Computed values

a-TaTiNbOx (Ta:Ti:Nb = 50:30:20) was studied in r2SCAN+rVV10 (remark: a learned potential made the glass), where its harmonic cV at 100 K equals 0.159 kJ/(kg K), its harmonic cV at 150 K equals 0.238 kJ/(kg K), its harmonic cV at 200 K equals 0.300 kJ/(kg K), its harmonic cV at 250 K equals 0.347 kJ/(kg K), its harmonic cV at 300 K equals 0.382 kJ/(kg K) and its harmonic cV at 400 K equals 0.428 kJ/(kg K).
Within r2SCAN+rVV10, a-Sn–Ge–Te–Se (13 at.% Sn, 48 at.% Ge, 23 at.% Te and 16 at.% Se) (remark: a learned potential made the glass) is found to have a harmonic cV at 500 K of 0.266 kJ/(kg K) and a harmonic cV at 600 K of 0.268 kJ/(kg K).
Within r2SCAN+rVV10, amorphous zirconium titanium hafnium oxide (Ti/(Zr+Ti+Hf) = 0.25, Hf/(Zr+Ti+Hf) = 0.2) (remark: a learned potential made the glass) is found to have a harmonic cV at 500 K of 0.513 kJ/(kg K) and a harmonic cV at 600 K of 0.531 kJ/(kg K).
Within r2SCAN+rVV10, a-In–Ge–As–Se (20 at.% In, 10 at.% Ge, 6 at.% As and 64 at.% Se) (remark: a learned potential made the glass) is found to have a harmonic cV at 100 K of 0.208 kJ/(kg K), a harmonic cV at 150 K of 0.246 kJ/(kg K), a harmonic cV at 200 K of 0.264 kJ/(kg K), a harmonic cV at 250 K of 0.274 kJ/(kg K), a harmonic cV at 300 K of 0.279 kJ/(kg K) and a harmonic cV at 400 K of 0.285 kJ/(kg K).
a-Si-Sr-O-N (cation ratio Si:Sr = 62:38, N/(N+O) = 0.37) was studied in r2SCAN+rVV10 (remark: a learned potential made the glass), where its harmonic cV at 500 K equals 0.683 kJ/(kg K) and its harmonic cV at 600 K equals 0.719 kJ/(kg K).
a-SiN (atomic ratio Si:N = 63:37, mass density 2.482 g cm⁻³) was studied in r2SCAN+rVV10 (remark: a learned potential made the glass), where its harmonic cV at 500 K equals 0.910 kJ/(kg K) and its harmonic cV at 600 K equals 0.957 kJ/(kg K).
a-TiHfAlOx (Ti:Hf:Al = 55:27:18) was studied in r2SCAN+rVV10 (remark: a learned potential made the glass), where its harmonic cV at 500 K equals 0.575 kJ/(kg K) and its harmonic cV at 600 K equals 0.598 kJ/(kg K).
Within r2SCAN+rVV10, a-Sb–Te–S (21 at.% Sb, 18 at.% Te and 61 at.% S) (remark: a learned potential made the glass) is found to have a harmonic cV at 500 K of 0.356 kJ/(kg K) and a harmonic cV at 600 K of 0.359 kJ/(kg K).
Within r2SCAN, amorphous Ti59Ta33Ni8 (remark: a learned potential made the glass; some cells are partly ordered) is found to have a harmonic cV at 500 K of 0.263 kJ/(kg K) and a harmonic cV at 600 K of 0.265 kJ/(kg K).
amorphous Ti52La48 oxide was studied in r2SCAN+rVV10 (remark: a learned potential made the glass), where its harmonic cV at 100 K equals 0.195 kJ/(kg K), its harmonic cV at 150 K equals 0.288 kJ/(kg K), its harmonic cV at 200 K equals 0.358 kJ/(kg K), its harmonic cV at 250 K equals 0.409 kJ/(kg K), its harmonic cV at 300 K equals 0.446 kJ/(kg K) and its harmonic cV at 400 K equals 0.492 kJ/(kg K).
Within r2SCAN+rVV10, a-Si–Te–Se (12 at.% Si, 80 at.% Te and 8 at.% Se) (remark: a learned potential made the glass) is found to have a harmonic cV at 500 K of 0.219 kJ/(kg K) and a harmonic cV at 600 K of 0.220 kJ/(kg K).
amorphous Si56Ca32Al12 oxide was studied in r2SCAN+rVV10 (remark: a learned potential made the glass), where its harmonic cV at 100 K equals 0.286 kJ/(kg K), its harmonic cV at 150 K equals 0.439 kJ/(kg K), its harmonic cV at 200 K equals 0.561 kJ/(kg K), its harmonic cV at 250 K equals 0.659 kJ/(kg K), its harmonic cV at 300 K equals 0.738 kJ/(kg K) and its harmonic cV at 400 K equals 0.854 kJ/(kg K).
Within r2SCAN+rVV10, a-Sb–Te (46 at.% Sb and 54 at.% Te) (remark: a learned potential made the glass) is found to have a harmonic cV at 100 K of 0.170 kJ/(kg K), a harmonic cV at 150 K of 0.185 kJ/(kg K), a harmonic cV at 200 K of 0.191 kJ/(kg K), a harmonic cV at 250 K of 0.194 kJ/(kg K), a harmonic cV at 300 K of 0.196 kJ/(kg K) and a harmonic cV at 400 K of 0.197 kJ/(kg K).
a-Si-O-N (N/(N+O) = 0.26) was studied in r2SCAN+rVV10 (remark: a learned potential made the glass; the cells have voids), where its harmonic cV at 100 K equals 0.224 kJ/(kg K), its harmonic cV at 150 K equals 0.376 kJ/(kg K), its harmonic cV at 200 K equals 0.508 kJ/(kg K), its harmonic cV at 250 K equals 0.621 kJ/(kg K), its harmonic cV at 300 K equals 0.717 kJ/(kg K) and its harmonic cV at 400 K equals 0.865 kJ/(kg K).
Within r2SCAN, Co–Ta–Si amorphous alloy (74 at.% Co, 10 at.% Ta and 16 at.% Si) (remark: a learned potential made the glass; some cells are partly ordered) is found to have a harmonic cV at 100 K of 0.197 kJ/(kg K), a harmonic cV at 150 K of 0.268 kJ/(kg K), a harmonic cV at 200 K of 0.307 kJ/(kg K), a harmonic cV at 250 K of 0.329 kJ/(kg K), a harmonic cV at 300 K of 0.342 kJ/(kg K) and a harmonic cV at 400 K of 0.356 kJ/(kg K).
Within r2SCAN+rVV10, amorphous Si89Al11 oxynitride with 85% N (remark: a learned potential made the glass) is found to have a harmonic cV at 500 K of 0.960 kJ/(kg K) and a harmonic cV at 600 K of 1.03 kJ/(kg K).
Within r2SCAN+rVV10, amorphous Si33Te67 (remark: a learned potential made the glass) is found to have a harmonic cV at 100 K of 0.173 kJ/(kg K), a harmonic cV at 150 K of 0.204 kJ/(kg K), a harmonic cV at 200 K of 0.224 kJ/(kg K), a harmonic cV at 250 K of 0.236 kJ/(kg K), a harmonic cV at 300 K of 0.243 kJ/(kg K) and a harmonic cV at 400 K of 0.251 kJ/(kg K).
amorphous Fe80B15Zr5 was studied in r2SCAN (remark: a learned potential made the glass), where its harmonic cV at 500 K equals 0.468 kJ/(kg K) and its harmonic cV at 600 K equals 0.475 kJ/(kg K).
Within r2SCAN+rVV10, a-ZrHfTaOx (Zr:Hf:Ta = 67:25:8) (remark: a learned potential made the glass) is found to have a harmonic cV at 500 K of 0.443 kJ/(kg K) and a harmonic cV at 600 K of 0.458 kJ/(kg K).
a-SiYAlOx (Si:Y:Al = 52:37:11) was studied in r2SCAN+rVV10 (remark: a learned potential made the glass), where its harmonic cV at 100 K equals 0.225 kJ/(kg K), its harmonic cV at 150 K equals 0.346 kJ/(kg K), its harmonic cV at 200 K equals 0.442 kJ/(kg K), its harmonic cV at 250 K equals 0.519 kJ/(kg K), its harmonic cV at 300 K equals 0.580 kJ/(kg K) and its harmonic cV at 400 K equals 0.669 kJ/(kg K).
amorphous Zn68W20In12 oxide was studied in r2SCAN+rVV10 (remark: a learned potential made the glass), where its harmonic cV at 500 K equals 0.467 kJ/(kg K) and its harmonic cV at 600 K equals 0.481 kJ/(kg K).
Within r2SCAN+rVV10, a-TiSiGeLaOx (Ti:Si:Ge:La = 70:15:9:6) (remark: a learned potential made the glass) is found to have a harmonic cV at 100 K of 0.231 kJ/(kg K), a harmonic cV at 150 K of 0.366 kJ/(kg K), a harmonic cV at 200 K of 0.474 kJ/(kg K), a harmonic cV at 250 K of 0.558 kJ/(kg K), a harmonic cV at 300 K of 0.622 kJ/(kg K) and a harmonic cV at 400 K of 0.707 kJ/(kg K).
Co–Ti–Ta–Fe amorphous alloy (63 at.% Co, 14 at.% Ti, 12 at.% Ta and 11 at.% Fe) was studied in r2SCAN (remark: a learned potential made the glass; some cells are partly ordered), where its harmonic cV at 100 K equals 0.202 kJ/(kg K), its harmonic cV at 150 K equals 0.266 kJ/(kg K), its harmonic cV at 200 K equals 0.297 kJ/(kg K), its harmonic cV at 250 K equals 0.313 kJ/(kg K), its harmonic cV at 300 K equals 0.323 kJ/(kg K) and its harmonic cV at 400 K equals 0.333 kJ/(kg K).
Within r2SCAN+rVV10, amorphous Sb28Ge23P14Te35 (remark: a learned potential made the glass) is found to have a harmonic cV at 500 K of 0.246 kJ/(kg K) and a harmonic cV at 600 K of 0.247 kJ/(kg K).
Within r2SCAN+rVV10, a-SiTeS (atomic ratio Si:Te:S = 25:50:25) (remark: a learned potential made the glass) is found to have a harmonic cV at 500 K of 0.303 kJ/(kg K) and a harmonic cV at 600 K of 0.307 kJ/(kg K).
Within r2SCAN, Co–Ta–Fe–B amorphous alloy (72 at.% Co, 11 at.% Ta, 10 at.% Fe and 7 at.% B) (remark: a learned potential made the glass) is found to have a harmonic cV at 500 K of 0.350 kJ/(kg K) and a harmonic cV at 600 K of 0.354 kJ/(kg K).
a-Si:H (18 at.% H, mass density 2.229 g cm⁻³) was studied in r2SCAN+rVV10 (remark: a learned potential made the glass), where its harmonic cV at 500 K equals 0.916 kJ/(kg K) and its harmonic cV at 600 K equals 0.949 kJ/(kg K).
a-Ge–As–Se (13 at.% Ge, 38 at.% As and 49 at.% Se) was studied in r2SCAN+rVV10 (remark: a learned potential made the glass), where its harmonic cV at 500 K equals 0.319 kJ/(kg K) and its harmonic cV at 600 K equals 0.321 kJ/(kg K).
Within r2SCAN+rVV10, a-La-Al-O-N (cation ratio La:Al = 52:48, N/(N+O) = 0.18) (remark: a learned potential made the glass) is found to have a harmonic cV at 500 K of 0.492 kJ/(kg K) and a harmonic cV at 600 K of 0.509 kJ/(kg K).
a-As–Te–Se (5 at.% As, 49 at.% Te and 46 at.% Se) was studied in r2SCAN+rVV10 (remark: a learned potential made the glass), where its harmonic cV at 500 K equals 0.240 kJ/(kg K) and its harmonic cV at 600 K equals 0.241 kJ/(kg K).
Within r2SCAN+rVV10, a-Ge–Si–Te (36 at.% Ge, 27 at.% Si and 37 at.% Te) (remark: a learned potential made the glass) is found to have a harmonic cV at 500 K of 0.299 kJ/(kg K) and a harmonic cV at 600 K of 0.301 kJ/(kg K).
Within r2SCAN+rVV10, amorphous Si76Sr24 oxide (remark: a learned potential made the glass) is found to have a harmonic cV at 500 K of 0.788 kJ/(kg K) and a harmonic cV at 600 K of 0.834 kJ/(kg K).